Calculated properties

BeTe [P42/mnm] (-1% uniaxial strain along [110]) was studied in r2SCAN+D4, where its static dielectric constant equals 7.9. Within r²SCAN, BaBiAsO6 [P312] is found to have a static dielectric constant of 11.6. Within GGA-PBEsol, tetragonal BaMgAsBr [#129] is found to have a static dielectric constant of 17.3. Within r2SCAN+D3(BJ), BaB2GeO6 [R-3] (-0.75% uniaxial strain along [0001]) is found to have a static dielectric constant of 9.6. orthorhombic ZnAlPO [#29] was studied in GGA-PBEsol, where its static dielectric constant equals 12.8. Within r²SCAN, RbMgScCl6 [P312] is found to have a static dielectric constant of 5.8. Within r²SCAN, tetragonal Cd$_{2}$SiS$_{4}$ [#121] (+3% strain along [100], no Poisson relaxation) is found to have a static dielectric constant of 8.8. Within GGA-PBEsol, monoclinic LiAg$_{2}$Ga$_{3}$O$_{6}$ [#12] (remark: doubtful) is found to have a static dielectric constant of 11.8. tetragonal AgCuZnSiS$_{4}$ [#82] was studied in GGA-PBEsol (remark: doubtful), where its static dielectric constant equals 9.9. rhombohedral KAlSbH [#160] was studied in GGA-PBEsol, where its static dielectric constant equals 10.2. Within r²SCAN, Cs2SrPb2Se4 [C2/m] is found to have a static dielectric constant of 11.1. Within r²SCAN, rhombohedral ordered Ga$_{1.5}$Al$_{0.5}$O$_{3}$ [#148] is found to have a static dielectric constant of 13.6. Na2AsPS4 [P1] (+1% uniaxial strain along [001]) was studied in GGA-PBEsol, where its static dielectric constant equals 8.6. AgInTe2 [I-42m] (+1% biaxial strain in the (110) plane, other dimensions held) was studied in r²SCAN, where its static dielectric constant equals 10.9. Experiment gives unstrained AgInTe2 (I-42d) a static permittivity of 8.1 (300 K, E perpendicular to [111]). Within r²SCAN, ZrRhBi [F-43m] (+1% biaxial strain in the (001) plane) is found to have a static dielectric constant of 24.6. rhombohedral ZnAl$_{4}$As$_{4}$S [#160] ((0001) plane strained biaxially by +2.4%, remaining dimensions unchanged) was studied in r²SCAN, where its static dielectric constant equals 10.8. Within GGA-PBEsol, orthorhombic Cs$_{2}$MgI$_{3}$Cl [#71] is found to have a static dielectric constant of 8.6. Within r²SCAN, trigonal NaLiZnS$_{2}$ [#156] is found to have a static dielectric constant of 8.9. Al4C2SSe [I-4] (+5.4% shear strain between [100] and [001]) was studied in GGA-PBEsol (remark: doubtful), where its static dielectric constant equals 11.4. Within r²SCAN, orthorhombic Mg$_{3}$V$_{2}$O$_{8}$ (magnesium orthovanadate) [#64] (uniaxial [001] strain of +2.4%) is found to have a static dielectric constant of 9.2. When unstrained Mg3V2O8 (orthorhombic, Cmce) is measured, the static permittivity is 9.1 (ceramic, at microwave frequency). tetragonal Cs$_{2}$SrH$_{4}$ [#139] was studied in r²SCAN, where its static dielectric constant equals 10.2. Within r2SCAN+D3(BJ), monoclinic ScBrI$_{2}$ [#11] is found to have a static dielectric constant of 7.6. Within GGA-PBEsol, SrTiF6 [R-3m] (remark: doubtful: two programs disagree under PBEsol) is found to have a static dielectric constant of 20.9. Within GGA-PBEsol, orthorhombic Ta$_{2}$O$_{5}$ (tantalum(V) oxide) [#65] (under +1.5% shear between [001] and [100]) (remark: doubtful: two programs disagree under PBEsol) is found to have a static dielectric constant of 122.1. As measured, unstrained Ta2O5 (phase not stated) has a static permittivity of 25 (298 K, approximate).